First-principles data

formula  case  functional  remark  result
(0001)-oriented β-Si$_3$N$_4$ with surface concentrations of 6.0 × 10¹⁴ NH$_2$/cm² and 6.0 × 10¹⁴ NH/cm²  Si atom (in H4NSi; bonded to 2 H and N, and to N of the surface) of the adsorbed product of the step N-SiH2I* + NH3 → N-SiH2(NH2)* + HI (earlier: SiH2I2 binds at N-H and loses I as HI), coverage 0.67 per nm²  r2SCAN ΔSCF on r2SCAN+rVV10 geometries  not checked against measurements; the product may have lower forms  core-level Si 2p3/2 binding-energy shift (relative to Si bonded to 2 H and 2 I in gaseous SiH2I2) -2.64 eV; initial-state part of the Si 2p3/2 shift (relative to Si bonded to 2 H and 2 I in gaseous SiH2I2) -2.32 eV; final-state (screening) part of the Si 2p3/2 shift (relative to Si bonded to 2 H and 2 I in gaseous SiH2I2) -0.32 eV
reaction Ir(acac)3* + O* → Ir(acac)2* + CH3C(O)2CHC(CH3)O* on Ir(111)  acac: acetylacetonate  harmonic transition-state theory on optB88-vdW//rev-vdW-DF2  the same calculation in rev-vdW-DF2 missed its lab check on barriers; the path may rise further; the barrier may be far too high, as the path may not begin at the reactant's lowest pose; only an estimate, as no saddle converged  log10 of the forward rate constant in s⁻¹ (200 °C, per site at unit coverages) -5.5; log10 of the forward rate constant in s⁻¹ (300 °C, per site at unit coverages) -2.3; log10 of the forward rate constant in s⁻¹ (400 °C, per site at unit coverages) 0.0; log10 of the backward rate constant in s⁻¹ (300 °C, per site at unit coverages) -9.4